Calculated properties

Formula  System  Functional  Remark  Result
reaction of H3O⁺(aq) with the low-k SiOCH model cluster Si(OSiH3)2(OH)-CH3 that hydrolyzes the Si–C bond  dissociative reaction path, 1 M etchant, 3 added explicit waters  LC-ωPBE-D3(BJ)/SMD//B3LYP-D4  this method missed its lab check; no saddle was found, so a constrained structure stands in for it; in ωB97M-V/SMD it lies below a neighboring minimum, so is no barrier from that side; probably too high, as the hydronium must stay beside the bond  Gibbs energy of the third transition state relative to the separated reactants (Si-O forms, Si-C breaks and H transfer, 25 °C) 189.7 kJ/mol
reaction of the HF2⁻ anion with Ga(OH)2(H2O)–AsH2 (model compound for GaAs) that cleaves the Ga–As linkage in water  explicit solvation by 3 further H2O, 1 mol dm⁻³ etchant, mechanism in which the metal first coordinates the new ligand  ωB97M-V/SMD//B3LYP-D4  this method missed its lab check; in ωB97M-V/SMD it lies below a neighboring minimum, so is no barrier from that side; the vibrations don't confirm a saddle; includes the metal's uptake of water; the metal may hold too few waters  Gibbs energy of the third transition state relative to the separated reactants (Ga-As breaks, 25 °C) 2.7 kJ/mol
the aqueous cleavage of the Si-Ge bond of Si(GeH3)3-GeH3 (a cluster model of SiGe) by HF2⁻  3 further explicit waters, etchant at 1 mol/L, associative path  r2SCAN-D4/SMD//B3LYP-D4  this method missed its lab check; in ωB97M-V/SMD it lies below a neighboring minimum, so is no barrier from that side  Gibbs energy of the third transition state relative to the separated reactants (H transfer, 25 °C) 92.6 kJ/mol
cleavage of the Si–N bond of the silicon nitride cluster model Si(NHSiH3)2F-NHSiH3 by H3PO4 in aqueous solution  with 3 extra explicit water molecules and 1 M etchant, via an associative route  ωB97M-V/C-PCM//B3LYP-D4  this method missed its lab check  Gibbs energy of the third transition state relative to the separated reactants (Si-N breaks, 25 °C) 12.4 kJ/mol; Gibbs energy of the product complex relative to the separated reactants (25 °C) -26.3 kJ/mol
acid hydrolysis of the Si–O bond in the SiO2 cluster model Si(OSiH3)F2-OSiH3 by aqueous H3O⁺  with 3 extra explicit water molecules and 1 M etchant, via an associative route  LC-ωPBE-D3(BJ)/SMD//B3LYP-D4  this method missed its lab check; probably too high, as the hydronium must stay beside the bond  Gibbs energy of the third transition state relative to the separated reactants (H transfer, 25 °C) 76.3 kJ/mol; Gibbs energy of the fourth intermediate relative to the separated reactants (adduct, 25 °C) 74.8 kJ/mol; Gibbs energy of the fifth intermediate relative to the separated reactants (adduct, 25 °C) 72.0 kJ/mol; Gibbs energy of the fourth transition state relative to the separated reactants (Si-O breaks, 25 °C) 81.2 kJ/mol; Gibbs energy of the product complex relative to the separated reactants (25 °C) 55.3 kJ/mol
OH⁻-induced splitting of the Si–N bond of the water-solvated silicon nitride cluster Si(NH2)2F-NHSiH3  with 4 extra explicit water molecules and 1 M etchant, via an associative route  LC-ωPBE-D3(BJ)/SMD//B3LYP-D4  this method missed its lab check; in ωB97M-V/SMD it lies below a neighboring minimum, so is no barrier from that side  Gibbs energy of the third transition state relative to the separated reactants (Si-N breaks and H transfer, 25 °C) 20.3 kJ/mol
Si-N bond breaking by H2O (H3PO4-assisted, aqueous, Si3N4 cluster model Si(NH2)3-NH2)  with 3 extra explicit water molecules and 1 M etchant, via an associative route  ωB97M-V/SMD//B3LYP-D4  this method missed its lab check; in ωB97M-V/SMD it lies below a neighboring minimum, so is no barrier from that side  Gibbs energy of the third transition state relative to the separated reactants (2 H transfers, 25 °C) -17.6 kJ/mol
aqueous cleavage of the Si-Si bond of SiH3-SiH3 (a cluster model of silicon) by F⁻  with 3 extra explicit water molecules and 1 M etchant, via an associative route  r2SCAN-D4/SMD//B3LYP-D4  this method missed its lab check; no saddle was found, so a constrained structure stands in for it  Gibbs energy of the third transition state relative to the separated reactants (Si-O forms, 25 °C) 93.0 kJ/mol